{"compound": "ordered Zn0.5Hg0.5Te", "space_group": "P-4m2, No. 115", "system": "biaxially strained by +1% in the (001) plane", "method": "PBE", "remark": "doubtful: the gap is so narrow that the bands may be crossed or inverted", "calculated Eg [eV]": 0.14}
{"compound": "tin(IV) sulfide", "space_group": "Fd-3m, No. 227", "method": "r²SCAN+rVV10", "calculated Eg [eV]": 1.45, "measured": "SnS2 (P-3m1): band gap 2.1 eV (n-type)"}
{"compound": "α-quartz silicon dioxide", "space_group": "P3_221, No. 154", "method": "HSEsol", "calculated Eg [eV]": 7.59, "measured": "band gap 9.0 eV (quartz, approximate)"}
{"compound": "ordered Zn0.5Hg0.5S", "space_group": "P-4m2, No. 115", "method": "HSE06@PBE", "calculated Eg [eV]": 1.58}
{"compound": "Zn2Mn3Cr3C2", "space_group": "P-4m2, No. 115", "system": "biaxially strained by -0.75% in the (110) plane", "method": "PBE", "calculated Eg [eV]": 0.00}
{"compound": "ordered FeGe0.25Si0.75", "space_group": "R3, No. 146", "system": "biaxially strained by +2% in the (0001) plane", "method": "WC", "remark": "doubtful: the gap is so narrow that the bands may be crossed or inverted", "calculated Eg [eV]": 0.11}
{"compound": "WSeTe", "space_group": "P6_3mc, No. 186", "system": "+1.5% equibiaxial strain in (0001), other strain components zero", "method": "HSE06@PBE", "calculated Eg [eV]": 1.05}
{"compound": "FeMnBi2O6", "space_group": "R3, No. 146", "system": "biaxially strained by +2% in the (0001) plane", "method": "LDA", "calculated Eg [eV]": 0.00}
{"compound": "Sr2SiCO6", "space_group": "R32, No. 155", "system": "biaxially strained by +1% in the (0001) plane", "method": "AM05", "calculated Eg [eV]": 3.31}
{"compound": "rhombohedral BFO", "system": "under an applied pressure of 10 GPa", "method": "PBE0", "calculated Eg [eV]": 3.92}
{"compound": "Ba2NbTiO6", "space_group": "P4/mmm", "system": "+2% biaxial strain in the (110) plane", "method": "PBEsol", "calculated Eg [eV]": 0.00}
{"compound": "GaAl2", "space_group": "I4/mmm", "system": "-1.6% uniaxial strain along [100]", "method": "PBE", "calculated Eg [eV]": 0.00}